| Compound | Space group | Theory | Remark | Result |
|---|---|---|---|---|
| xieite (FeCr₂O₄) | - | r²SCAN+U | has imaginary modes | frequency of the most unstable phonon mode -39 1/cm; upper limit of the phonon spectrum 680 1/cm; ω_LO,max at Γ 668 1/cm |
| triclinic CaVO₃ | P1̄ | r²SCAN+U | has imaginary modes | frequency of the most unstable phonon mode -20 1/cm; upper limit of the phonon spectrum 806 1/cm; ω_LO,max at Γ 804 1/cm |
| triclinic C₁₆H₂₀NiO₁₀ | P1̄ | r²SCAN+rVV10 | has imaginary modes | frequency of the most unstable phonon mode -42 1/cm; upper limit of the phonon spectrum 3583 1/cm; ω_LO,max at Γ 3576 1/cm |
| tetragonal NaNdTiO₄ | P4/nmm | r2SCAN | has imaginary modes | frequency of the most unstable phonon mode -36 1/cm; upper limit of the phonon spectrum 913 1/cm; ω_LO,max at Γ 913 1/cm |
| monoclinic Ba₂TeO₅ | C2/c | r2SCAN | has imaginary modes | frequency of the most unstable phonon mode -14 1/cm; upper limit of the phonon spectrum 737 1/cm; ω_LO,max at Γ 737 1/cm |
| BaV2O6 | P21/c | r2SCAN | has imaginary modes | frequency of the most unstable phonon mode -27 1/cm; upper limit of the phonon spectrum 989 1/cm; ω_LO,max at Γ 989 1/cm |
| monoclinic Ti₃Se₄ | C2/m | r2SCAN | has imaginary modes | frequency of the most unstable phonon mode -109 1/cm; upper limit of the phonon spectrum 313 1/cm |
| BiF4 | I4/mmm | r²SCAN+rVV10 | has imaginary modes | frequency of the most unstable phonon mode -137 1/cm; upper limit of the phonon spectrum 483 1/cm; ω_LO,max at Γ 478 1/cm |